{"formula": "Y2VCrO6", "sg": "P4/mmm", "xc": "DFT (PBE)", "volume [Å³/atom]": 11.2}
{"formula": "MnCo7 intermetallic", "sg": "Cmm2", "case": "+3% uniaxial deformation along [100]", "xc": "MACE-MPA-0 (machine-learned potential)", "energy relative to the unstrained cell [meV/atom]": 5.496, "uniaxial stress, positive in tension [GPa]": 5.079}
{"formula": "B2 FeCo", "sg": "Pm-3m", "xc": "DFT (LDA)", "net magnetic moment [μB/atom]": 2.23, "observed": "saturation moment per atom = 2.5 μB (0 K)"}
{"formula": "SnSi2Ge3", "sg": "P3m1", "xc": "DFT (PBE)", "bulk modulus [GPa]": 60}